DFT results

Compound; Space group; Method; Theoretical density [g/cc]; Average nearest-neighbor distance ⟨dNN⟩ [Å]; a-axis lattice constant [Å]; c-axis length [Å]; Average distance from the Y site to its 6 nearest neighbors [Å]; expt.
K1 S2 Y1; R-3m, No. 166; DFT-PBE; 3.047; 2.880; 4.051; 22.10; 2.770; a = 4.022, c = 21.85 Å (α-NaFeO2 type)